First-principles data

luzonite-type Ga0.75Al0.25As, inner-shell 2p electrons of Ga atoms, reference: gallium, in space group 64 by r²SCAN → EB measured from E_VBM 1116.56 eV, core-level shift 0.16 eV, initial-state shift -0.43 eV, final-state part of the XPS binding energy shift 0.59 eV
HfSeS in P3m1, at T = 600 K by r2SCAN+rVV10 → frequency at 50% cumulative lattice thermal conductivity for 100 nm grains 64 cm^-1, frequency at 90% cumulative lattice thermal conductivity for 100 nm grains 114 cm^-1
TiTa5Ir2 in P-4m2 by PBEsol with spin–orbit coupling → electron-phonon interaction constant λel-ph 0.32, relative contribution of the three lowest phonon branches to λ 12 %, superconducting transition temperature 0.00 K, anisotropic superconducting transition temperature 0.00 K, electronic specific heat coefficient γ including electron-phonon enhancement 14 mJ/(K² mol of formula units), sum of the spin-up and spin-down DOS at the Fermi energy 0.56 per eV per atom
WSn2O5 in P21/c by r2SCAN and r2SCAN+rVV10 → low-frequency dielectric constant 23.2
LaCO in C2/m, n-type carriers by HSE06 with spin–orbit coupling → maximum power factor per unit relaxation time (PF/τ) at 300 K 13 ×10¹⁰ W/(m K² s), maximum power factor per unit relaxation time (PF/τ) at 600 K 28 ×10¹⁰ W/(m K² s), maximum power factor per unit relaxation time (PF/τ) at 900 K 44 ×10¹⁰ W/(m K² s)
SrMn2P4O14 in P-1, at T = 300 K by r2SCAN+U → lattice component of thermal conductivity (κl) 2.7 W/(m·K), κL (isotopically pure) 2.7 W/(m·K), phonon thermal conductivity for a grain size of 100 nm 2.3 W/(m·K), phonon thermal diffusivity 1.2 mm²/s, isochoric heat capacity Cv 2.19 MJ/(m³ K), anharmonic linewidth/frequency (heat-capacity-weighted, %) 2.3
Sr6YScB6O18 in R-3, n-type carriers by r2SCAN with spin–orbit coupling (remark: The electrons are so heavy that they may hop rather than move in bands, which the calculation assumes) → Seebeck coefficient (1e+18 cm⁻³ doping, 600 K) -777 uV/K, Seebeck coefficient (1e+19 cm⁻³ doping, 600 K) -578 uV/K, Seebeck coefficient (1e+20 cm⁻³ doping, 600 K) -380 uV/K, Seebeck coefficient (1e+21 cm⁻³ doping, 600 K) -182 uV/K
RuScSrO6 in P312 by r²SCAN → phonon band center 333 cm^-1, Debye temperature θD from the average phonon frequency 639 K, largest gap in the phonon spectrum 68 cm^-1, ZPE 62.0 meV atom⁻¹, constant-volume specific heat capacity at 298 K 0.533 kJ/(kg K)